Q: What does vdW-DF2 give for the (100) facet of VFePtPd (I$\bar{4}$m2, No. 119) (slab thickness = 7.5 Å) (remark: doubtful)?
A: The work function Φ is 4.51 eV.

Q: What does optB88-vdW give for Zn on the Ga site (next to 1 As and 3 P) in In$_4$Ga$_2$P$_3$As$_3$ (Pm, No. 6) (1 in every 4 substituted) (remark: doubtful: it includes the strain energy of another functional's geometry)?
A: The substitution energy E$_{sub}$ is 0.45 eV.

Task: estimate the hybrid DFT (HSE06) result for Hf$_4$Bi$_5$Sb$_3$ (Fmm2, No. 42).
Answer: E$_f$ -0.24 eV per atom

Task: estimate the rev-vdW-DF2 result for the (100) facet of TaWN (P4/nmm, No. 129) (slab thickness = 7.7 Å).
Answer: work function Φ 4.20 eV

Task: estimate the hybrid DFT (HSE06) result for Ag$_4$SiGeS$_6$ (P2$_1$, No. 4).
Answer: E$_f$ -0.39 eV per atom

Task: estimate the DFT-PBEsol result for a neutral Zr vacancy defect in HfZrTaSi$_6$ (P2, No. 3) (36-atom host supercell, chemical potentials taken from the elemental phases).
Answer: ΔE$_f$ 4.53 eV

Task: estimate the SCAN result for the (11$\bar{2}$0) facet of HgPbO$_3$ (R$\bar{3}$, No. 148) (slab thickness = 11.6 Å).
Answer: EA 6.57 eV

Task: estimate the PBEsol+DMFT result for Cr on the Al site in Sr$_2$AlNbO$_6$ (strontium aluminum niobate) (Fm$\bar{3}$m, No. 225) (1 in every 4 substituted).
Answer: long-time d-shell moment in the paramagnet (maximum over sites) 2.851 Bohr magnetons and maximum instantaneous local moment of a d shell 3.019 Bohr magnetons

Task: estimate the hybrid DFT (HSE06) result for Sm$_2$Mo$_2$C$_3$ (C2/m, No. 12).
Answer: D(E) averaged from about 0.2 eV below to about 0.2 eV above E$_F$ 0.408 states/eV per atom, spin polarisation in the vicinity of the Fermi level 25.66 % and maximum atom-resolved spin moment 5.066 Bohr magnetons

Task: estimate the r2SCAN+rVV10 result for the (001) surface of Mn2Fe (C2/c) (5.9 Å film) (remark: doubtful).
Answer: work function Φ 5.16 eV

Task: estimate the DFT (r2SCAN) result for SrB$_2$PtO$_6$ (R$\bar{3}$, No. 148).
Answer: E$_f$ -2.22 eV per atom

Q: What does DFT (LDA) give for a (001) film of TiRh (about 8 Å thick)?
A: The D(E) averaged from about 0.2 eV below to about 0.2 eV above E$_F$ is 0.863 states/eV per atom.

Task: estimate the hybrid DFT (HSE06) result for a neutral Nb vacancy defect (site 4 of 7) in TaNb$_{15}$ (Cmmm, No. 65) (periodic cell with 32 atoms).
Answer: D(E) averaged from about 0.4 eV below to about 0.4 eV above E$_F$ 1.137 states/eV per atom

Task: estimate the SG4 result for the (100) facet of tetragonal potassium tetrahydridoborate (slab thickness = 11.6 Å).
Answer: E$_{vac}$ − E$_{VBM}$ 6.28 eV

Task: estimate the hybrid DFT (HSE06) result for Mg2Ag2Ga2Se5I (Cm) (middle pair) (remark: doubtful).
Answer: theoretical largest gap near E$_F$ 0.370 eV

Task: estimate the HSE06+D3(BJ) result for 1T-TiS2 (P-3m1).
Answer: theoretical largest gap near E$_F$ 0.429 eV and theoretical E$_{LUMO}$ − E$_{HOMO}$ 0.429 eV
In experiments on TiS2 (P-3m1), the band gap is 0.2 eV (approximate, degenerate semiconductor).

Task: estimate the MS0 result for a neutral Ti antisite on the In site in L21 TiCu$_2$In (32-atom host supercell, chemical potentials taken from the elemental phases) (remark: doubtful: it includes the strain energy of another functional's geometry).
Answer: ΔE$_f$ 0.53 eV

Q: What does PET-MAD-S 1.6 (machine-learned potential) give for Li$_2$BaSiTe$_4$ (I$\bar{4}$2m, No. 121)?
A: The average volume per atom is 31.6 A^3/atom.

Q: What does DFT-PBEsol give for a neutral C-on-N antisite in CrTiCN (P-1) (32-atom cell) (remark: doubtful: the cells may be in different spin or electronic states, so their differences needn't come from the stated change)?
A: The D(E) averaged from about 0.4 eV below to about 0.4 eV above E$_F$ is 0.460 states/eV per atom, the cell spin magnetic moment is 0.069 Bohr magnetons and the maximum atom-resolved spin moment is 1.659 Bohr magnetons.

Q: What does DFT (r2SCAN) give for the (010) facet of Ca$_3$Zn$_2$Si$_4$ (C2/m, No. 12) (slab thickness = 6.1 Å) (remark: doubtful: the cell's symmetry or starting geometry may have kept it from a lower structure)?
A: The surface formation energy is 1.11 J/m^2.

Q: What does DFT (LDA) give for a neutral Li antisite on the Y site in YLF (lithium yttrium tetrafluoride) (periodic cell with 24 atoms)?
A: The cell spin magnetic moment is 2.001 Bohr magnetons and the maximum atom-resolved spin moment is 0.452 Bohr magnetons.

Task: estimate the DFT (r2SCAN) result for the (110) facet of TiIrCoSi (F$\bar{4}$3m, No. 216) (slab thickness = 4.2 Å) (remark: not the ground state).
Answer: work function Φ 4.27 eV

Task: estimate the DFT (r2SCAN) result for mitrofanovite Pt$_3$Te$_4$.
Answer: D(E) averaged from about 0.4 eV below to about 0.4 eV above E$_F$ 0.312 states/eV per atom

Q: What does hybrid DFT (HSE06) give for Zr$_2$N$_2$O (C2/m, No. 12)?
A: The min. internuclear distance is 2.062 angstrom.

Q: What does HISS+SOC give for the (100) facet of KPdH (Cmcm, No. 63) (slab thickness = 13.6 Å) (remark: doubtful: it includes the strain energy of another functional's geometry)?
A: The surface formation energy is 0.31 J/m^2.

Task: estimate the DFT (r2SCAN) result for As on the Ga site in Ti$_2$GaC MAX phase (P6$_3$/mmc, No. 194) (1 in every 8 substituted).
Answer: D(E) averaged from about 0.4 eV below to about 0.4 eV above E$_F$ 0.340 states/eV per atom

Q: What does DFT (r2SCAN) give for C on the N site (next to 1 Mo and 5 Ta) in Ta$_3$MoN$_4$ (P2/m, No. 10) (1 in every 16 substituted)?
A: The a-axis lattice constant is 5.001 angstrom, the unit cell dimension b is 2.912 angstrom, the unit-cell parameter c is 5.820 angstrom, the average of the 6 shortest interatomic distances from the doping site is 2.213 angstrom and the atomic volume change ΔΩ/Ω$_0$ is 0.431 %.

Q: What does HISS give for the (110) facet of CdGaNO (Pca2$_1$, No. 29) (slab thickness = 8.9 Å)?
A: The theoretical smallest valence-to-conduction band gap at the same k-point is 2.485 eV.

Q: What does r2SCAN+rVV10 give for ZrIrGa$_2$ (Cmcm, No. 63)?
A: The D(E) averaged from about 0.2 eV below to about 0.2 eV above E$_F$ is 0.377 states/eV per atom.

Q: What does DFT-PBEsol give for Ru on the Co site in PdCoO$_2$ delafossite (1 in every 7 substituted)?
A: The D(E) averaged from about 0.4 eV below to about 0.4 eV above E$_F$ is 0.484 states/eV per atom, the spin polarisation in the vicinity of the Fermi level is -9.58 %, the cell spin magnetic moment is 0.528 Bohr magnetons and the maximum atom-resolved spin moment is 0.543 Bohr magnetons.

Q: What does DFT (r2SCAN) give for CsRb3Gd4Se8 (R-3m)?
A: The bulk modulus is 38 GPa.

Task: estimate the HISS result for Ti on the Sc site in ScCu$_2$InO$_4$ (C2/m, No. 12) (1 in every 4 substituted) (remark: doubtful).
Answer: theoretical largest gap near E$_F$ 2.945 eV